Computed values

We ran rev-vdW-DF2 on a sheet of In4Te2SeS in Cm (1 layer) and found that its hole mass (harmonic mean over directions) is 0.213 m_e.

We ran PBEsol on orthorhombic CdHgZnTe3 (cadmium mercury zinc telluride) in Imm2, #44 (remark: doubtful: the gap is so narrow that the bands may be inverted) and found that its hole mass (harmonic mean over directions) is 0.069 m_e.